First-principles data

* amorphous In-Ga-Zn-O (In:Ga:Zn = 4:1:1), In atom (bonded to 5 O; 2.68 Å from the defect) at an O vacancy (charge 0; the missing O was bonded to 4 In; nearest metals In at 1.8 Å, In at 2.0 Å, In at 2.4 Å, In at 2.7 Å and In at 3.6 Å): r2SCAN (remark: such values missed their lab check, which had only other elements; a learned potential made the glass; it may ionize in a larger cell) ¹¹⁵In C_Q 318 MHz, asymmetry parameter of the nuclear quadrupole interaction 0.64
* amorphous In-Ga-Zn oxide (In:Ga:Zn = 2:1:2), In atom (bonded to 5 O; 3.63 Å from the defect) at interstitial H (charge -1; as a hydroxyl; nearest metals In at 2.6 Å, Zn at 2.6 Å, Zn at 2.6 Å, In at 2.7 Å and In at 2.8 Å): HSE06 on r2SCAN geometries (remark: such values missed their lab check, which had only other elements; a learned potential made the glass; it may ionize in a larger cell; metals trap two of the electrons, and in HSE06 such forms are almost never as stable as charge +1) ¹¹⁵In C_Q 186 MHz
* amorphous In-Ga-Zn-O (In:Ga:Zn = 10:1:1), In atom (bonded to 6 O; to 5 O without the defect; 2.68 Å from the defect) at interstitial H (charge -1; as a hydroxyl; nearest metals In at 2.7 Å, In at 2.8 Å, In at 2.8 Å, In at 3.0 Å and In at 3.0 Å): LAK on r2SCAN geometries (remark: such values missed their lab check, which had only other elements; a learned potential made the glass; metals trap two of the electrons, and in HSE06 such forms are almost never as stable as charge +1; includes a lasting rearrangement of the glass) ¹¹⁵In C_Q 229 MHz
* a-InZnO (In:Zn = 2:1), In atom (bonded to 6 O; 3.57 Å from the defect) at interstitial H (charge +1; as a hydroxyl; nearest metals In at 2.6 Å, In at 2.7 Å, In at 2.7 Å, Zn at 2.8 Å and In at 2.9 Å): LAK on r2SCAN geometries (remark: such values missed their lab check, which had only other elements; a learned potential made the glass; includes a lasting rearrangement of the glass) ¹¹⁵In C_Q -141 MHz
* amorphous In-Ga-Zn-O (In:Ga:Zn = 1:4:1), In atom (bonded to 6 O; 2.76 Å from the defect) at interstitial H (charge +1; as a hydroxyl; nearest metals Ga at 2.2 Å, Zn at 2.4 Å, Ga at 2.7 Å, In at 2.8 Å and In at 2.9 Å): HSE06 on r2SCAN geometries (remark: such values missed their lab check, which had only other elements; a learned potential made the glass) ¹¹⁵In C_Q 134 MHz
* a-InZnO (In:Zn = 1:1), In atom (with a share of the trapped electrons; neighbours O at 2.09, 2.10 and 2.18 Å; nearest metal In at 2.96 Å; 3.32 Å from the defect) at interstitial H (charge -1; as a hydroxyl; nearest metals Zn at 2.6 Å, Zn at 2.6 Å, In at 2.7 Å, In at 2.7 Å and Zn at 3.0 Å): r2SCAN (remark: such values missed their lab check, which had only other elements; a learned potential made the glass; it may ionize in a larger cell; metals trap two of the electrons, and in HSE06 such forms are almost never as stable as charge +1; includes a lasting rearrangement of the glass; the sign means little, as η is near 1) ¹¹⁵In C_Q 187 MHz, asymmetry parameter of the nuclear quadrupole interaction 0.84
* a-InGaO (In:Ga = 2:1), In atom (with a share of the trapped electrons; neighbours O at 2.14, 2.19, 2.23, 2.27 and 2.44 Å; nearest metal Ga at 3.14 Å; 2.06 Å from the defect) at an O vacancy (charge 0; the missing O was bonded to 2 In and 2 Ga; nearest metals Ga at 1.6 Å, In at 2.1 Å, Ga at 2.2 Å, In at 2.4 Å and Ga at 3.4 Å): LAK on r2SCAN geometries (remark: such values missed their lab check, which had only other elements; a learned potential made the glass; the structure isn't a minimum in HSE06; the sign means little, as η is near 1) ¹¹⁵In C_Q 117 MHz, asymmetry parameter of the nuclear quadrupole interaction 0.90
* amorphous In-Ga-Zn-O (In:Ga:Zn = 3:2:1), In atom (bonded to 6 O; 3.77 Å from the defect) at an O vacancy holding one H (charge -1; as H on metal; the missing O was bonded to 1 In, 1 Ga and 2 Zn; nearest metals Ga at 1.8 Å, Zn at 1.8 Å, In at 2.4 Å, Zn at 2.4 Å and Ga at 2.6 Å): HSE06 on r2SCAN geometries (remark: such values missed their lab check, which had only other elements; a learned potential made the glass; it may ionize in a larger cell; metals trap two of the electrons, and in HSE06 such forms are almost never as stable as charge +1) ¹¹⁵In C_Q 269 MHz
* amorphous In-Ga oxide (In:Ga = 1:1), In atom (bonded to 6 O at 2.07 to 2.32 Å), defect-free, quenched sample 5: r2SCAN (remark: such values missed their lab check, which had only other elements; a learned potential made the glass) ¹¹⁵In C_Q -280 MHz, asymmetry parameter of the nuclear quadrupole interaction 0.64
* amorphous In-Ga-Zn-O (In:Ga:Zn = 3:1:1), In atom (neighbours O at 2.09, 2.11, 2.12, 2.16, 2.19 and 2.29 Å; nearest metal Zn at 3.25 Å; 2.58 Å from the defect) at interstitial H (charge +1; as a hydroxyl; nearest metals In at 2.6 Å, In at 2.6 Å, In at 2.6 Å, Ga at 2.7 Å and In at 2.8 Å): r2SCAN (remark: such values missed their lab check, which had only other elements; a learned potential made the glass; includes a lasting rearrangement of the glass) ¹¹⁵In C_Q -146 MHz, asymmetry parameter of the nuclear quadrupole interaction 0.67
* underdense amorphous InGaZnO4 of density 5.53 g/cm³, In atom (bonded to 6 O; 3.21 Å from the defect) at an O vacancy with one H 2.2 Å away (charge -1; as H on metal; the missing O was bonded to 2 In and 1 Ga; the metals nearest to the vacant site are In at 1.4 Å, In at 1.9 Å, Ga at 2.9 Å, Zn at 3.0 Å and Ga at 3.1 Å): r2SCAN (remark: such values missed their lab check, which had only other elements; a learned potential made the glass; it may ionize in a larger cell; metals trap two of the electrons, and in HSE06 such forms are almost never as stable as charge +1) ¹¹⁵In C_Q 265 MHz, asymmetry parameter of the nuclear quadrupole interaction 0.74
* amorphous In-Ga-Zn oxide (In:Ga:Zn = 5:1:6), In atom (bonded to 7 O; 3.95 Å from the defect) at an O vacancy with one H 2.5 Å away (charge -1; as H on metal; the missing O was bonded to 3 In; the metals nearest to the vacant site are In at 1.9 Å, In at 2.2 Å, In at 2.4 Å, In at 2.5 Å and Ga at 3.6 Å): r2SCAN (remark: such values missed their lab check, which had only other elements; a learned potential made the glass; it may ionize in a larger cell; metals trap two of the electrons, and in HSE06 such forms are almost never as stable as charge +1; includes a lasting rearrangement of the glass) ¹¹⁵In C_Q -173 MHz, asymmetry parameter of the nuclear quadrupole interaction 0.78
* a-InGaO (In:Ga = 1:5), In atom (bonded to 5 O; 3.40 Å from the defect) at an O vacancy with one H 3.0 Å away (charge -1; as H on metal; the missing O was bonded to 3 Ga; the metals nearest to the vacant site are Ga at 1.4 Å, Ga at 1.7 Å, Ga at 2.2 Å, Ga at 3.5 Å and Ga at 3.5 Å): LAK on r2SCAN geometries (remark: such values missed their lab check, which had only other elements; a learned potential made the glass; metals trap two of the electrons, and in HSE06 such forms are almost never as stable as charge +1; includes a lasting rearrangement of the glass) ¹¹⁵In C_Q 158 MHz
* amorphous In-Ga-Zn-O (In:Ga:Zn = 1:2:1), In atom (bonded to 6 O; 2.66 Å from the defect) at interstitial H (charge -1; as a hydroxyl; nearest metals Zn at 2.3 Å, Ga at 2.6 Å, In at 2.7 Å, In at 2.7 Å and In at 2.8 Å): LAK on r2SCAN geometries (remark: such values missed their lab check, which had only other elements; a learned potential made the glass; metals trap two of the electrons, and in HSE06 such forms are almost never as stable as charge +1; includes a lasting rearrangement of the glass) ¹¹⁵In C_Q -265 MHz
* amorphous In-Zn oxide (In:Zn = 5:1), In atom (neighbours O at 2.04, 2.10, 2.12, 2.13 and 2.15 Å; nearest metal In at 3.19 Å; 2.6 Å from the defect) at interstitial H (charge +1; as a hydroxyl; nearest metals In at 2.6 Å, In at 2.8 Å, In at 2.9 Å, In at 2.9 Å and In at 3.1 Å): HSE06 on r2SCAN geometries (remark: such values missed their lab check, which had only other elements; a learned potential made the glass) ¹¹⁵In C_Q -148 MHz, asymmetry parameter of the nuclear quadrupole interaction 0.88
* a-InGaO (In:Ga = 1:2), In atom (bonded to 6 O at 2.03 to 2.30 Å), defect-free, melt-quenched sample 4: HSE06 on r2SCAN geometries (remark: such values missed their lab check, which had only other elements; a learned potential made the glass) ¹¹⁵In C_Q 226 MHz
* amorphous In-Ga oxide (In:Ga = 3:1), In atom (bonded to 5 O; to 6 O without the defect; 2.47 Å from the defect) at an O vacancy (charge 0; the missing O was bonded to 4 In; nearest metals In at 1.5 Å, In at 2.2 Å, In at 2.2 Å, In at 2.5 Å and In at 3.7 Å): r2SCAN (remark: such values missed their lab check, which had only other elements; a learned potential made the glass) ¹¹⁵In C_Q 275 MHz, asymmetry parameter of the nuclear quadrupole interaction 0.81
* amorphous In-Zn oxide (In:Zn = 1:3), In atom (bonded to 6 O; 3.61 Å from the defect) at an O vacancy with one H 3.9 Å away (charge -1; as H on metal; the missing O was bonded to 1 In and 3 Zn; the metals nearest to the vacant site are Zn at 1.5 Å, Zn at 1.7 Å, Zn at 1.8 Å, Zn at 2.6 Å and Zn at 2.9 Å): LAK on r2SCAN geometries (remark: such values missed their lab check, which had only other elements; a learned potential made the glass; metals trap two of the electrons, and in HSE06 such forms are almost never as stable as charge +1) ¹¹⁵In C_Q 143 MHz
* amorphous In-Ga-Zn-O (In:Ga:Zn = 2:1:3), In atom (bonded to 4 O at 2.01 to 2.14 Å), defect-free, melt-quenched sample 6: r2SCAN (remark: such values missed their lab check, which had only other elements; a learned potential made the glass) ¹¹⁵In C_Q 346 MHz, asymmetry parameter of the nuclear quadrupole interaction 0.38
* amorphous In-Ga-Zn-O (In:Ga:Zn = 1:1:4), In atom (bonded to 5 O; 3.83 Å from the defect) at an O vacancy (charge +2; the missing O was bonded to 1 In and 3 Zn; nearest metals Zn at 1.8 Å, Zn at 2.0 Å, Zn at 2.2 Å, In at 2.4 Å and Ga at 3.5 Å): LAK on r2SCAN geometries (remark: such values missed their lab check, which had only other elements; a learned potential made the glass) ¹¹⁵In C_Q 262 MHz
* amorphous In-Ga-Zn-O (In:Ga:Zn = 1:3:6), In atom (bonded to 5 O; 3.81 Å from the defect) at an O vacancy with one H 4.2 Å away (charge -1; as H on metal; the missing O was bonded to 1 Ga and 3 Zn; the metals nearest to the vacant site are Zn at 1.4 Å, Zn at 1.4 Å, Zn at 1.6 Å, Zn at 3.4 Å and Zn at 3.4 Å): r2SCAN (remark: such values missed their lab check, which had only other elements; a learned potential made the glass; metals trap two of the electrons, and in HSE06 such forms are almost never as stable as charge +1) ¹¹⁵In C_Q 217 MHz, asymmetry parameter of the nuclear quadrupole interaction 0.68
* amorphous In-Ga-Zn-O (In:Ga:Zn = 5:1:3), In atom (bonded to 6 O; 2.60 Å from the defect) at interstitial H (charge +1; as a hydroxyl; nearest metals Zn at 2.4 Å, Zn at 2.5 Å, Zn at 2.5 Å, In at 2.6 Å and In at 2.7 Å): HSE06 on r2SCAN geometries (remark: such values missed their lab check, which had only other elements; a learned potential made the glass; the structure isn't a minimum in HSE06; includes a lasting rearrangement of the glass) ¹¹⁵In C_Q -183 MHz
* amorphous In-Ga-Zn-O (In:Ga:Zn = 2:3:1), In atom (bonded to 6 O at 2.11 to 2.24 Å), defect-free, melt-quenched sample 6: HSE06 on r2SCAN geometries (remark: such values missed their lab check, which had only other elements; a learned potential made the glass) ¹¹⁵In C_Q -119 MHz